We ran r2SCAN+U on V4O5(PO4)2 (P1) and found that its μ_0M_s is 0.23 T.

We ran DFT (r2SCAN) on Ca4RhP (P4/mmm) and found that its μ_0M_s is 0.033 T and its spin polarization at the Fermi level is 17 %.

We ran DFT (r2SCAN) on La2AlSn2 (Immm) and found that its μ_0M_s is 0.049 T and its spin polarization at the Fermi level is -19 %.

When Rh4Pt8In (C2/m) is calculated with DFT (r2SCAN), the μ_0M_s is 0.36 T and the spin polarization at the Fermi level is 3 %.

When Sr4Fe3RuO12 (P4/mmm) is calculated with r2SCAN+U, the μ_0M_s is 0.50 T and the spin polarization at the Fermi level is -21 %.

When Cr4Ge2CN (P-3m1) is calculated with DFT (r2SCAN), the μ_0M_s is 0.046 T and the spin polarization at the Fermi level is -12 %.

We ran r2SCAN+U+rVV10 on KBaMnCl5 (C2/c) and found that its μ_0M_s is 0.22 T.

We ran DFT (r2SCAN) on Mn5Rh (Cmmm) and found that its μ_0M_s is 0.45 T and its spin polarization at the Fermi level is 10 %.